Calculated properties

crystal & case & theory & remark & mean d(M–O_2c) on the lower-E_vac face [angstrom] & mean Bader charge on O atoms coordinated by 2 cations on the lower-vacuum-level face [e] & mean d(M–O_4c) on the lower-E_vac face [angstrom] & mean Bader charge on O atoms coordinated by 4 cations on the lower-vacuum-level face [e] \\
\hline
m-Hf0.5Zr0.5O2 (010) slab in vacuum (P21/c, 6 cation layers) & ordered in alternate Hf and Zr planes, lattice relaxed in the film plane, areas from the initial cut, zero adsorbate coverage & r2SCAN+rVV10 & not checked against measurements & 1.98 & -1.24 & 2.22 & -1.37 \\